First-principles data

Calculations on N substituting for O in Sc3ZnO (Pm-3m) (1 in 7) with DFT-r2SCAN yield an electronic density of states near the Fermi level (within about 0.4 eV) of 0.426 states/eV per atom.
With HISS, we obtain for a silicon-for-arsenic substitution (Si(As)) in Ag3AsSe4 (P-43m, no. 215) (1 in 4) an electronic density of states near the Fermi level (within about 0.4 eV) of 0.363 states/eV per atom.
With AM05, we obtain for a nitrogen-for-oxygen substitution (N(O)) (next to 2 As and 1 Ru) in AsO4Ru (I41md, no. 109) (1 in 16) an electronic density of states near the Fermi level (within about 0.4 eV) of 0.393 states/eV per atom.
Calculations on La2MnNi3Si4 (P-4m2, no. 115) with DFT-HSE06 yield an electronic density of states near the Fermi level (within about 0.4 eV) of 0.377 states/eV per atom, a spin polarisation in the vicinity of the Fermi level of -4.70 % and a largest on-site spin moment of 4.093 Bohr magnetons.
With DFT-r2SCAN, we obtain for a copper-for-iron substitution (Cu(Fe)) (next to 4 Fe and 8 Pt) in CoFe6NiPt2 (P4mm, no. 99) (8.33% Cu) an electronic density of states near the Fermi level (within about 0.4 eV) of 0.570 states/eV per atom, a spin polarisation in the vicinity of the Fermi level of -54.24 %, a net magnetic moment of the simulation cell (spin only) of 38.37 Bohr magnetons and a largest on-site spin moment of 3.380 Bohr magnetons.
With DFT-PBEsol, we obtain for SrLaIr4Ge4 (P4/mmm) an electronic density of states near the Fermi level (within about 0.4 eV) of 0.384 states/eV per atom.
With OFR2, we obtain for InNi5P (P4/mmm, no. 123) an electronic density of states near the Fermi level (within about 0.4 eV) of 0.424 states/eV per atom.
Calculations on CaMg6Y2 (P-31m, no. 162) with r²SCAN+rVV10 yield an electronic density of states near the Fermi level (within about 0.4 eV) of 0.804 states/eV per atom.
Calculations on a tin-for-arsenic substitution (Sn(As)) (next to 6 In) in AlAs3In5Sb3 (Amm2, no. 38) (1 in 12) with DFT-HSE06 yield an electronic density of states near the Fermi level (within about 0.4 eV) of 0.305 states/eV per atom.
With LAK, we obtain for a neutral V-on-Ti antisite in TiNbV4 (F-43m) (24-atom cell) an electronic density of states near the Fermi level (within about 0.4 eV) of 1.679 states/eV per atom.
With DFT-r2SCAN, we obtain for a neutral vanadium vacancy (Vac(V)) in N4Nb2TaV (P-6m2, no. 187) (32-atom cell) an electronic density of states near the Fermi level (within about 0.4 eV) of 0.294 states/eV per atom, a spin polarisation in the vicinity of the Fermi level of 34.49 %, a net magnetic moment of the simulation cell (spin only) of 1.574 Bohr magnetons and a largest on-site spin moment of 0.556 Bohr magnetons.
Calculations on MoVS3Se (Cm) with HSEsol yield an electronic density of states near the Fermi level (within about 0.4 eV) of 0.338 states/eV per atom.
With r²SCAN+SOC, we obtain for a cadmium-for-indium substitution (Cd(In)) (site 3 of 3) in AgIn5 (P4/mmm, no. 123) (1 in 20) an electronic density of states near the Fermi level (within about 0.4 eV) of 0.416 states/eV per atom.
Calculations on Ag3Co5 (P3m1, no. 156) with DFT (LDA) yield an electronic density of states near the Fermi level (within about 0.4 eV) of 1.000 states/eV per atom, a spin polarisation in the vicinity of the Fermi level of -63.40 % and a largest on-site spin moment of 1.704 Bohr magnetons.
With rev-vdW-DF2, we obtain for GaGe4Si27W16 (I4mm, no. 107) an electronic density of states near the Fermi level (within about 0.4 eV) of 0.179 states/eV per atom.
Calculations on P2RuSc6 (P31m, no. 157) with r²SCAN+SOC yield an electronic density of states near the Fermi level (within about 0.4 eV) of 0.965 states/eV per atom.